Q: What does r2SCAN give for Ga₂V₆C (Immm)?
A: The volume is 12.7 Å³ per atom.

Q: What does r2SCAN+SOC give for GaYLaGe (C2)?
A: The volume is 25.4 Å³ per atom.

Task: estimate the HSE06 result for GaV₅ (Cmmm).
Answer: volume 13.3 Å³ per atom

Task: estimate the r2SCAN result for Pd₂LaCaAs₂ (P3̄m1).
Answer: volume 21.9 Å³ per atom

Task: estimate the revTPSS result for AuRb₄Br₂Cl (P2/m).
Answer: volume 41.8 Å³ per atom

Task: estimate the HSE06 result for MoTiZrN₃ (Imm2).
Answer: volume 10.3 Å³ per atom

Task: estimate the r2SCAN+D3(BJ)-ATM result for Ga₂Ti₆N (P3̄m1).
Answer: volume 14.6 Å³ per atom

Q: What does PET-OMat-S (machine-learned potential) give for LuMg5Pd3Zn3 (Imm2)?
A: The volume is 17.6 Å³ per atom.

Q: What does SCAN give for GaPtNb (F4̄3m)?
A: The volume is 17.8 Å³ per atom.

Q: What does vdW-DF2 give for Sn₂Cu (Fm3̄m)?
A: The volume is 26.2 Å³ per atom.

Q: What does AM05 give for LaAg₄Ba (F4̄3m)?
A: The volume is 23.4 Å³ per atom.

Task: estimate the LDA result for PbMg₂GeN₄ (Pmn2₁).
Answer: volume 13.2 Å³ per atom

Q: What does r2SCAN+D3(BJ)-ATM give for Cd₃ZnAu₄La₂ (C222)?
A: The volume is 22.5 Å³ per atom.

Task: estimate the rev-vdW-DF2 result for AsSeBr (R3m).
Answer: volume 26.2 Å³ per atom

Task: estimate the vdW-DF2 result for Ru₂ZrSc (I4/mmm).
Answer: volume 18.0 Å³ per atom

Task: estimate the HISS+SOC result for Rb₅CsC₂O₆F₂ (Pm).
Answer: volume 19.5 Å³ per atom

Task: estimate the HSE06 result for SnSi5C4Ge2 (P3m1).
Answer: volume 14.3 Å³ per atom

Task: estimate the r2SCAN+D3(BJ) result for Hg₃As₂Br₂ (P1̄).
Answer: volume 30.0 Å³ per atom

Q: What does HSE06 give for Al₅Sb₃Te₃ (Pmm2)?
A: The volume is 31.0 Å³ per atom.

Q: What does r2SCAN give for Zr2BTe (R-3m)?
A: The volume is 19.6 Å³ per atom.

Task: estimate the r2SCAN result for Li₅NBr₂ (Immm).
Answer: volume 17.2 Å³ per atom

Task: estimate the MACE-MPA-0 (machine-learned potential) result for Ag₂Sb₂O₇ (C2/m) (remark: doubtful: it relaxed to a cell whose proportions differ from the given one's by over 8%).
Answer: volume 16.1 Å³ per atom

Task: estimate the HISS result for InHg₂CuTe₄ (Cm).
Answer: volume 32.3 Å³ per atom

Q: What does HISS give for Cd₂Be₂S₃Te (R3m)?
A: The volume is 21.6 Å³ per atom.